We ran r²SCAN on the lithium barium bismuth sulfide LiBaBiS3 (space group Pnma) and found that its distance to the next valence band is 0.39 eV. When the cesium lanthanum cerium oxide Cs2La2CeO6 (space group C2/m) is calculated with r²SCAN, the distance to the next valence band is 0.00 eV. We ran r²SCAN+rVV10 on C16H32N4O8S2 (space group P-1) and found that its distance to the next valence band is 0.00 eV. When CsTlY2S4 (space group P-6m2) is calculated with r²SCAN+rVV10, the distance to the next valence band is 0.53 eV. We ran r²SCAN+rVV10 on C9H17NO2 (space group P-1) and found that its distance to the next valence band is 0.00 eV. We ran r²SCAN+rVV10 on C14H12N4 (space group P-1) and found that its distance to the next valence band is 0.00 eV. When AgGeTe3 (space group Cc) is calculated with r²SCAN+rVV10, the distance to the next valence band is 0.00 eV. When descloizite (lead zinc vanadate hydroxide) is calculated with r²SCAN, the distance to the next valence band is 0.06 eV. We ran r²SCAN on CsC2O2 (space group C2/m) and found that its distance to the next valence band is 0.49 eV. When MgGeF6·6H2O (space group P21/c) is calculated with r²SCAN+rVV10, the distance to the next valence band is 0.00 eV. We ran r²SCAN+rVV10 on Rb2PbCl4 (space group Pbam) and found that its distance to the next valence band is 0.26 eV. We ran r²SCAN on alpha-cristobalite beryllium difluoride and found that its distance to the next valence band is 0.17 eV.